MACE-MPA-0 (machine-learned potential) gives AlC₃Cr₂Ti₂ (P6₃/mmc) a C44 of 161.5 GPa, a Poisson's ratio from the Hill-averaged bulk and shear moduli of 0.221, an isotropic aggregate VP of 9.015 km/s, a S-wave velocity of the polycrystalline material of 5.394 km/s and a Debye temperature from elastic constants of 809.4 K.

PET-OMat-S (machine-learned potential) gives BaIrCu2 (R-3m) a C44 of 7.98 GPa and a Poisson's ratio from the Hill-averaged bulk and shear moduli of 0.354.

MACE-MPA-0 (machine-learned potential) predicts that Pd₃Pt₂ (I4/mmm) has a C44 of 82.63 GPa, a Poisson's ratio from the Hill-averaged bulk and shear moduli of 0.362, an isotropic aggregate VP of 4.204 km/s, a S-wave velocity of the polycrystalline material of 1.956 km/s and a Debye temperature from elastic constants of 263.3 K.

PET-OMat-S (machine-learned potential) gives Al₅PdTb (P4/mmm) a C44 of 55.87 GPa, a Poisson's ratio from the Hill-averaged bulk and shear moduli of 0.233, an isotropic aggregate VP of 5.618 km/s, a S-wave velocity of the polycrystalline material of 3.315 km/s and a Debye temperature from elastic constants of 413.3 K.

PET-OMat-S (machine-learned potential) predicts that Fe₁₂Si₅ (R32) has a C44 of 48.31 GPa, a Poisson's ratio from the Hill-averaged bulk and shear moduli of 0.337, an isotropic aggregate VP of 5.860 km/s, a S-wave velocity of the polycrystalline material of 2.903 km/s and a Debye temperature from elastic constants of 430.5 K.

DFT-PBEsol gives AsKNaRb (P6₃mc) (in the RbKNaSb lattice) a C44 of 6.94 GPa, a Poisson's ratio from the Hill-averaged bulk and shear moduli of 0.239, an isotropic aggregate VP of 2.459 km/s, a S-wave velocity of the polycrystalline material of 1.440 km/s and a Debye temperature from elastic constants of 140.7 K.

EAM (force field) gives AlAu₆Pd (P4/mmm) a C44 of 42.92 GPa, a highest Γ-point phonon frequency of the simulation cell of 216.3 cm⁻¹, a Poisson's ratio from the Hill-averaged bulk and shear moduli of 0.408, an isotropic aggregate VP of 3.414 km/s, a S-wave velocity of the polycrystalline material of 1.345 km/s and a Debye temperature from elastic constants of 177.6 K.

PET-OMAD-S (machine-learned potential) gives scheelite-type barium tungsten oxide (relaxed from I41/a) a C44 of 26.19 GPa, a Poisson's ratio from the Hill-averaged bulk and shear moduli of 0.321, an isotropic aggregate VP of 3.804 km/s, a S-wave velocity of the polycrystalline material of 1.951 km/s and a Debye temperature from elastic constants of 255.4 K.

PET-OMAD-S (machine-learned potential) gives TaNbRh6 (P4/mmm) a C44 of 182.7 GPa, a Poisson's ratio from the Hill-averaged bulk and shear moduli of 0.259, an isotropic aggregate VP of 5.919 km/s, a S-wave velocity of the polycrystalline material of 3.377 km/s and a Debye temperature from elastic constants of 461.4 K.

PET-MAD-S 1.6 (machine-learned potential) gives Al4GaN4As (I-4m2) a C44 of 109.8 GPa, a Poisson's ratio from the Hill-averaged bulk and shear moduli of 0.283, an estimated Vickers hardness (empirical correlation) of 12.41 GPa, an isotropic aggregate VP of 8.140 km/s, a S-wave velocity of the polycrystalline material of 4.476 km/s and a Debye temperature from elastic constants of 640.2 K.

PET-OMat-S (machine-learned potential) predicts that Cr₄NiTa₅ (P4/mmm) has a C44 of 47.50 GPa, a Poisson's ratio from the Hill-averaged bulk and shear moduli of 0.367, an isotropic aggregate VP of 4.713 km/s, a S-wave velocity of the polycrystalline material of 2.163 km/s and a Debye temperature from elastic constants of 295.6 K.

DFT-r2SCAN predicts that IrMoScTa (F-43m) has a C44 of 77.95 GPa, a Poisson's ratio from the Hill-averaged bulk and shear moduli of 0.311, an isotropic aggregate VP of 5.047 km/s, a S-wave velocity of the polycrystalline material of 2.644 km/s and a Debye temperature from elastic constants of 345.9 K.

PET-OMAD-S (machine-learned potential) gives ordered Hg₀.₅Zn₀.₅S₀.₂₅Se₀.₇₅ (R3m) a C44 of 18.17 GPa, a Poisson's ratio from the Hill-averaged bulk and shear moduli of 0.344, an isotropic aggregate VP of 3.486 km/s, a S-wave velocity of the polycrystalline material of 1.697 km/s and a Debye temperature from elastic constants of 195.2 K.

MACE-MPA-0 (machine-learned potential) predicts that Bi₂FeTa₆ (P-62m) has a C44 of 84.21 GPa, a Poisson's ratio from the Hill-averaged bulk and shear moduli of 0.359, an isotropic aggregate VP of 4.016 km/s, a S-wave velocity of the polycrystalline material of 1.884 km/s and a Debye temperature from elastic constants of 238.3 K.

PET-OMat-S (machine-learned potential) gives As₃KMg₄ (P4/mmm) a C44 of 0.89 GPa and a Poisson's ratio from the Hill-averaged bulk and shear moduli of 0.334.

PET-OMat-S (machine-learned potential) predicts that Be₃Hg₂S₈Zn₃ (P3m1) has a C44 of 32.01 GPa, a Poisson's ratio from the Hill-averaged bulk and shear moduli of 0.293, an isotropic aggregate VP of 4.903 km/s, a S-wave velocity of the polycrystalline material of 2.655 km/s and a Debye temperature from elastic constants of 328.1 K.

MACE-MPA-0 (machine-learned potential) gives Fe2Se3 (R-3) a C44 of 36.26 GPa, a Poisson's ratio from the Hill-averaged bulk and shear moduli of 0.174, an isotropic aggregate VP of 3.352 km/s, a S-wave velocity of the polycrystalline material of 2.105 km/s and a Debye temperature from elastic constants of 266.6 K.

PET-OMat-S (machine-learned potential) gives MgMn₇S₄Se₄ (P3m1) (remark: not the ground state) a C44 of 14.98 GPa, a Poisson's ratio from the Hill-averaged bulk and shear moduli of 0.351, an isotropic aggregate VP of 4.500 km/s, a S-wave velocity of the polycrystalline material of 2.155 km/s and a Debye temperature from elastic constants of 249.0 K.

EAM (force field) gives Co₃Fe₂Pt (P-3m1) a C44 of 68.83 GPa, a Poisson's ratio from the Hill-averaged bulk and shear moduli of 0.345, an isotropic aggregate VP of 5.373 km/s, a S-wave velocity of the polycrystalline material of 2.615 km/s and a Debye temperature from elastic constants of 388.4 K.

MACE-MPA-0 (machine-learned potential) gives Fe₂NNiPt (P4/mmm) a C44 of 75.88 GPa, a Poisson's ratio from the Hill-averaged bulk and shear moduli of 0.294, an isotropic aggregate VP of 4.831 km/s, a S-wave velocity of the polycrystalline material of 2.610 km/s and a Debye temperature from elastic constants of 388.0 K.

MACE-MPA-0 (machine-learned potential) predicts that Cu₂Ga₃Ti₃ (P-62m) has a C44 of 78.26 GPa, a Poisson's ratio from the Hill-averaged bulk and shear moduli of 0.299, an isotropic aggregate VP of 5.241 km/s, a S-wave velocity of the polycrystalline material of 2.808 km/s and a Debye temperature from elastic constants of 377.9 K.

PET-OMat-S (machine-learned potential) gives Cu₃S₅SeY₃ (P31m) a C44 of 27.42 GPa, a Poisson's ratio from the Hill-averaged bulk and shear moduli of 0.296, an isotropic aggregate VP of 5.078 km/s, a S-wave velocity of the polycrystalline material of 2.731 km/s and a Debye temperature from elastic constants of 329.6 K.

DFT-PBEsol gives PbY₂ (P4/nmm) (in the Y₂Sb lattice) a C44 of 33.73 GPa, a Poisson's ratio from the Hill-averaged bulk and shear moduli of 0.266, an isotropic aggregate VP of 4.009 km/s, a S-wave velocity of the polycrystalline material of 2.265 km/s and a Debye temperature from elastic constants of 249.4 K.

DFT-r2SCAN predicts that Li2MnGeSe4 (I-42m) has a C44 of 18.02 GPa, a largest local magnetic moment (spin contribution) of 4.451 μ_B, a Poisson's ratio from the Hill-averaged bulk and shear moduli of 0.318, an isotropic aggregate VP of 3.868 km/s, a S-wave velocity of the polycrystalline material of 1.997 km/s and a Debye temperature from elastic constants of 231.6 K.